Calculated properties

We ran DFT-PBEsol on the (001) facet of Rh2Sn [#62] (12.0 Å thick film) and found that its DOS near E_F (about ±0.2 eV) is 0.927 states/eV per atom.

When the (010) facet of InAl2B2As5 [#8] (7.5 Å thick film) is calculated with BEEF-vdW, the electron affinity (EA) is 4.42 eV.

When the (100) facet of Sc4SiSe3 [#139] (5.4 Å thick film) is calculated with DFT-HSE06 (remark: doubtful), the DOS near E_F (about ±0.2 eV) is 0.350 states/eV per atom.

When a neutral In-on-As antisite (site 1 of 5) in In4Al2As5Sb [P3m1] (36-atom cell) is calculated with DFT-r2SCAN, the mean outward displacement of first-shell atoms from the defect site is 0.107 angstrom and the maximum host-atom displacement is 0.228 angstrom.

When Rh6CuAl5 [#65] is calculated with SOGGA, the DOS near E_F (about ±0.4 eV) is 0.281 states/eV per atom.

We ran HISS on the (010) facet of ordered Hg0.5Zn0.5S [#8] (3.9 Å thick film) and found that its electron affinity (EA) is 3.54 eV.

When the (0001) facet of MoPt3Ni3 [#176] (8.6 Å thick film) is calculated with DFT-HSE06, the DOS near E_F (about ±0.2 eV) is 0.636 states/eV per atom.

When a neutral S vacancy (site 1 of 3) in Cs2Y2S3Te [P3m1] (32-atom cell, from the pure elements) is calculated with MACE-MPA-0 (machine-learned potential), the ΔE_f is 4.29 eV.

When the (100) facet of HfNbAg [#129] (6.8 Å thick film) is calculated with HSEsol, the DOS near E_F (about ±0.2 eV) is 0.758 states/eV per atom.

We ran DFT-r2SCAN on the (010) surface of Sc2CuSe [Cmcm] (10.5 Å film) and found that its DOS near E_F (about ±0.2 eV) is 0.643 states/eV per atom.

We ran DFT-r2SCAN on the (110) facet of tetragonal cerium dicarbide [#139] (10.5 Å thick film) and found that its surface formation energy is 0.81 J m-2.

We ran DFT-PBEsol on Cd substituting for Ir in Ba2IrO4 [#139] (on 1 of 5 sublattice sites) and found that its DOS near E_F (about ±0.4 eV) is 0.452 states/eV per atom.

When a neutral Tl vacancy in OsTlCl6 [#166] (supercell size: 32 atoms, reference: pure elements) is calculated with DFT-r2SCAN, the ΔE_f is 3.25 eV.

We ran PBEsol+D3(BJ) on NaAgIn2Te4 [#121] (remark: doubtful: the gap is so narrow that the bands may be inverted) and found that its m_e* is 0.06 m_0.

When Sn substituting for B in BN [F-43m] (1 in 27) is calculated with DFT-PBEsol, the substitution energy E_sub is 12.72 eV.

When BaHfSe3 [#63] is calculated with MACE-MPA-0 (machine-learned potential), the K_0 is 40 GPa.

We ran DFT (LDA) on the (010) surface of Y2ScAu [Imm2] (7.6 Å film) and found that its theoretical energy band gap is 0.00 eV.

We ran DFT-HSE06 on the (11-20) facet of Ni2Ag2In5Bi [#156] (6.8 Å thick film) and found that its DOS near E_F (about ±0.2 eV) is 0.335 states/eV per atom.

When Y2PdCuAl4 [#38] is calculated with AM05, the theoretical energy band gap is 0.00 eV.

When a neutral Pd vacancy in PdZnF4 [#82] (24-site supercell) is calculated with DSH (remark: doubtful), the theoretical largest energy gap near the Fermi level is 2.544 eV and the M_tot per cell is 2 μ_B.

We ran DFT (LDA) on Fe2PtNi [I4/mmm] and found that its magnetization M is 1.59 Bohr magnetons per atom.

When the (11-20) facet of CaYSeS [#160] (7.9 Å thick film) is calculated with HISS, the DOS near E_F (about ±0.2 eV) is 0.515 states/eV per atom.

We ran WC on Ti4C3Sb [#194] and found that its DOS near E_F (about ±0.4 eV) is 0.427 states/eV per atom.

We ran DFT-PBEsol on the (001) surface of Hf2CrN3 [Immm] (13.8 Å film) and found that its DOS near E_F (about ±0.2 eV) is 0.329 states/eV per atom, its spin polarisation of the electronic states near the Fermi level is 1.70 % and its max. atomic spin moment m_s is 2.320 μ_B.

We ran DFT-HSE06 on a slab model of the (001) surface of Ba2LaO3 (with a thickness of about 12 Å, orientation given in the ordered crystal's own axes) and found that its theoretical energy band gap is 0.00 eV.

When Pd3PtZnCd [I4/mmm] is calculated with DFT-PBEsol, the Θ_D (elastic) is 289.0 K.

When the (010) facet of KAuCdS2 [#13] (10.7 Å thick film) is calculated with DFT-PBEsol, the electron affinity (EA) is 2.85 eV.

When the (100) facet of ZrPd2Cu [#59] (6.8 Å thick film) is calculated with vdW-DF3-opt1, the E_vac − E_F is 4.45 eV.

We ran DFT-HSE06 on the (001) surface of Ti5NbIr6 [Immm] (12.2 Å film) and found that its DOS near E_F (about ±0.2 eV) is 0.546 states/eV per atom.

We ran DFT-r2SCAN on the (100) facet of LaAg2Al2 [#129] (11.0 Å thick film) and found that its E_vac − E_F is 3.79 eV.

When LaBi3 [#139] is calculated with SevenNet-l3i5 (machine-learned potential), the V/N is 31.8 Å³ per atom.

We ran DFT-PBEsol on a neutral Ni vacancy (site 1 of 4) in Sc3Ni7P4 [C2/m] (28-atom cell) and found that its DOS near E_F (about ±0.4 eV) is 0.605 states/eV per atom.